PBEsol on r2SCAN+rVV10 geometries gives a slab model of the monoclinic ZrO2 (-101) surface (P21/c, free-standing, 8 cation layers) (O → NH substitution, 1 per 35 Å² on each side) (remark: not checked against measurements; sensitive to the arrangement of H) a size of the vacuum-level shift from one face to the other of 0.00 eV.